Calculated properties

formula  case  functional  remark  binding energy (positive if bound) relative to interstitial H 7.0 Å into the 4H-SiC (Fermi level at mid-gap of 4H-SiC) [eV]  binding energy (positive if bound) relative to interstitial H 7.0 Å into the 4H-SiC (Fermi level at the CBM of 4H-SiC) [eV]
C dangling bond (backed by three Si, a C adatom over a second-layer C) with added H near the interface of SiO2 on the polar faces of 4H-SiC  0.4 Å inside the amorphous SiO2 layer from interface 1, which it forms with the Si face ((0001)) of 4H-SiC  hybrid DFT (HSE06)  one site in one model; a lower structure may be missing; this method missed its lab check  3.63  3.43